gas-phase ligand exchange between BHCl2 and SiH4 to form BH2Cl and SiH3Cl | ωB97X-D3(BJ) | bond length r(B–Cl) (reactant 1, reacting bond) 1.74 angstrom | Mayer bond order of the first reactant's reacting boron–chlorine bond 1.32 | net charge on the B atom in reactant 1 by Hirshfeld partitioning 0.16 e | r(Si-H) for the reacting bond of reactant 2 1.48 angstrom | Mayer's bond order for the reacting silicon-hydrogen bond in the second-listed reactant 0.96 | charge on the silicon centre in the second reactant by Hirshfeld partitioning 0.29 e
gas-phase addition TS for MoOCl3 + BCl3 → Mo(BCl2O)Cl4, spin doublet, elementary step 2 of 2 | ωB97X-D3(BJ) | r(B–Cl) of the scissile bond 2.28 angstrom | Mayer bond order for the boron–chlorine bond that undergoes cleavage in the reaction 0.39 | separation of the molybdenum and chlorine atoms between which the reaction forms a bond 2.42 angstrom | MBO(Mo–Cl) for the bond formed during the reaction 0.80 | separation of the boron and oxygen atoms between which the reaction forms a bond 1.45 angstrom | MBO(B–O) for the bond formed during the reaction 0.91
gaseous BCl2(NiPr2), name: dichloro(diisopropylamino)borane | ωB97X-D3(BJ) | B–Cl interatomic distance (central atom to ligand) 1.780 angstrom | B–N distance 1.389 angstrom | Cl–B–Cl valence angle 114 deg | smallest Cl–B–N bond angle 122 deg | max. bond angle Cl-B-N 124 deg
an intermediate of the gas-phase ligand exchange SnCl2 + BBr3 → SnBrCl + BBr2Cl, singlet, with both the old and the new bonds | ωB97X-D3(BJ) | separation of the boron and chlorine atoms between which the reaction forms a bond 1.90 angstrom | MBO(B–Cl) for the bond formed during the reaction 0.93